Simulation summary

Crystal	Symmetry	Method	Result
Ba2SrBiO6	R-3	DFT (r2SCAN)	m(O) 0.16 μB
triclinic ZnGa7Al4	P-1	DFT (r2SCAN)	principal component of the electric field gradient at the zinc site 1.14 ×10²¹ V/m²; electric field gradient asymmetry η at the zinc nucleus 0.59; Zn quadrupolar coupling magnitude 3.35 MHz; highest nuclear quadrupole resonance frequency of zinc 0.949 MHz
CsKPbO3	Cmcm	r2SCAN with spin–orbit coupling	r2SCAN+SOC band gap 1.82 eV
orthorhombic Ba3Au2Zn3	Cmcm	DFT (r2SCAN)	N(EF) 0.74 per eV per atom